Calculated properties

| crystal | symmetry | method | refractive index n (λ → ∞) | optical permittivity ε_opt | refractive index at a wavelength of 589 nm | long-wavelength refractive-index anisotropy | optical birefringence at 589 nm | V-number |
|---|---|---|---|---|---|---|---|---|
| GaCuRbF6 | C2 | r2SCAN shifted to the HSE06 gap | 1.38 | 1.92 | 1.39 | 0.035 | 0.037 | 96 |